Computed values

1. wurtzite gallium nitride (P63mc), B_Ga, charge +1, spin 1/2, about C3v symmetry, nucleus: Ga with 4 N at 1.93 to 1.94 Å, 1.93 Å from the atom with the most spin, mean of 3 alike: DFT-HSE06 (remark: the isotropic part lacks core polarization) principal ⁶⁹Ga hyperfine value (smallest in size) -96.7 MHz, principal ⁶⁹Ga hyperfine value (middle in size) -97.6 MHz, principal ⁶⁹Ga hyperfine value (largest in size) -98.9 MHz